compound; space group; case; theory; remark; ΔE_f [eV]
ordered Ta0.8125Nb0.1875; No. 38; neutral tantalum monovacancy (site 3 of 7), Ta-rich environment, 32 atoms per supercell; revTPSS; doubtful: it includes the strain energy of another functional's geometry; 3.40
Ta-V-Mo-Ru compound TaVMoRu; No. 99; neutral vanadium antisite on the ruthenium site, 32-atom supercell, referenced to the pure elements; DFT (PBEsol); -; 0.46
hafnium ruthenium platinum silicide HfRuPtSi2; No. 119; neutral platinum antisite on the ruthenium site, 45-atom supercell, referenced to the pure elements; r2SCAN meta-GGA; -; 0.22
YCuP; P63/mmc; neutral P vacancy, 24-atom cell, from the pure elements; DFT (PBEsol); -; 4.24